DFT (LDA) gives the (100) surface of epsilon-Ti2N in P42/mnm (12.4 Å film) a work function Φ of 2.6 eV.

DFT-r2SCAN predicts that a (110)-oriented surface of niobium phosphide in No. 109 (5.9 Å film) (remark: doubtful) has a work function Φ of 3.8 eV.

DFT-r2SCAN predicts that a (001)-oriented surface of cobalt aluminide in No. 12 (7.8 Å film) (remark: doubtful) has a work function Φ of 4.5 eV.

DFT-r2SCAN predicts that a (11-20)-oriented surface of TiWC2 in No. 166 (6.1 Å film) has a work function Φ of 4.2 eV.

DFT-PBE gives a (001)-oriented surface of Sn4Pd in No. 68 (6.5 Å film) a work function Φ of 4.1 eV.

DFT-PBEsol gives a (010)-oriented surface of W3Ta in No. 65 (4.5 Å film) a work function Φ of 4.7 eV.

DFT-PBEsol gives a (11-20)-oriented surface of Ni2SSe in No. 187 (7.0 Å film) a work function Φ of 4.8 eV.

DFT-PBEsol gives a (110)-oriented surface of tantalum arsenide in No. 109 (4.9 Å film) a work function Φ of 4.6 eV.